PBE gives Ge3N8SiSn2 in No. 8 a calculated largest spacing between adjacent energy levels near the Fermi level of 1.169 eV and a calculated E_LUMO − E_HOMO of 1.169 eV.
PBEsol predicts that titanium tantalum tungsten nitride (Ti2TaWN2) in No. 99 has a bulk modulus B_0 of 239 GPa.
PBEsol gives the (110) surface of SnGeTe2 in P4/mmm (9.2 Å film) an average nearest-neighbour interatomic distance of 2.934 Å, a z_max − z_min of the slab's atomic positions of 6.114 Å and a shortest interatomic distance d_min of 2.788 Å.
LDA predicts that the (010) surface plane of tin hafnium sulfide (SnHfS3) in No. 62 (5.5 Å film) has an electron affinity of 4.39 eV.
PBE0@PBE predicts that hafnium zirconium oxide (HfZrO4) in No. 50 has a calculated bandgap energy of 6.98 eV.
r2SCAN+rVV10 predicts that N at the O position in HfOTe in No. 156 (25% N) has a DOS near E_F (about ±0.4 eV) of 0.128 states/eV per atom.
PBE gives the (010) surface plane of Be3SSe2TeZn in No. 8 (3.8 Å film) a γ_surf of 0.59 J/m².
PBE gives the Fe-Co-Zn compound FeCo2Zn in No. 123 a polycrystalline P-wave velocity of 5.506 km s⁻¹, a transverse elastic wave velocity in the polycrystal of 2.894 km s⁻¹ and a Debye temperature (elastic) of 424.8 K.
SevenNet-l3i5 (machine-learned potential) gives a neutral Ag monovacancy (site 1 of 3) in Ag-Cu-Sn compound Ag5CuSn2 in No. 25 (32-atom cell, from the pure elements) a formation enthalpy of 0.22 eV.
PBEsol gives AsGaIn2Sb2 in No. 8 a calculated bandgap energy of 0.00 eV.
MACE-MPA-0+D3(BJ) (machine-learned potential) gives zinc-blende CSn in No. 216 a polycrystalline P-wave velocity of 5.738 km s⁻¹, a transverse elastic wave velocity in the polycrystal of 2.684 km s⁻¹ and a Debye temperature (elastic) of 358.9 K.
PBEsol gives vanadium at the W position (site 1 of 3) in tungsten molybdenum oxide (W3MoO12) in No. 75 (1 in 6) a cell parameter a of 5.252 Å, a cell length c of 7.901 Å, a ⟨d⟩ from the doped site to its 5 NNs of 1.829 Å and a ΔV_atom/V_atom of 1.141 %.
PBE predicts that the (11-20) surface plane of hafnium zirconium niobium nitride (HfZrNbN3) in No. 156 (4.8 Å film) has an E_vac − E_F of 3.54 eV.
PBE gives In2GaAlAs2N2 in Pm an average N nearest-neighbor distance of 1.910 Å and an average As nearest-neighbor distance of 2.474 Å.
PBEsol gives the (11-20) surface plane of cesium indium oxide (CsInO2) in No. 194 (8.5 Å film) an electron affinity of 1.84 eV.
PBE predicts that delta-Al3Ni2 has a DOS near E_F (about ±0.4 eV) of 0.292 states/eV per atom.